Computed values

crystal	system	theory	remark	result
hydroxylated α-cristobalite SiO2(101) with 4.9 single silanols per nm²	reaction O-Hf(NEt2)3* + H2O + H2O → O-Hf(NEt2)2(OH)* + HNEt2 + H2O (co-reactant's ligand exchange; following O-H* + Hf(NEt2)4 → O-Hf(NEt2)3* + HNEt2; the grafted Hf is bonded to one O and one OH of the surface), surface supercell of 1.63 nm²	transition-state theory on r2SCAN+rVV10	this method missed its lab check on barriers; a barrierless path may exist; a higher saddle may lie on the way; a lower path may exist	log10 k (s⁻¹) for barrier crossing from the adsorbed state, 100 °C 7.2; log10 k (s⁻¹) for barrier crossing from the adsorbed state, 200 °C 8.1; log10 k (s⁻¹) for barrier crossing from the adsorbed state, 300 °C 8.7; log10 k (s⁻¹) for barrier crossing from the adsorbed state, 400 °C 9.1
clean (001) surface of silicon with 2×1 periodicity	reaction SiH3CH3(g) → SiH2CH3* + H* (dissociative adsorption) at neighbouring atoms of two dimers in one row (bare Si and bare Si), surface supercell of 2.36 nm²	transition-state theory on HSE06-D3(BJ)//r2SCAN+rVV10	r2SCAN+rVV10 missed its lab check on barriers; a state with two lone dangling bonds may have a lower, spin-polarized form	log10 k (s⁻¹) for barrier crossing from the adsorbed state, 800 °C 9.9; log10 k (s⁻¹) for barrier crossing from the adsorbed state, 1000 °C 10.3